Compound; Symmetry; Case; Method; Result
B20 CoSi; P213; +1.5% biaxial strain in the (111) plane, other dimensions held; DFT-PBE; lowest optical phonon frequency at Γ (imaginary shown as negative) 168.8 cm^-1
cubic perovskite BaRuO3; Pm-3m; under uniaxial strain of +2% in the [111] direction, other dimensions fixed; SevenNet-0 (machine-learned potential); "E_strain 3.730 meV per atom; uniaxial stress (tension positive) 4.312 GPa"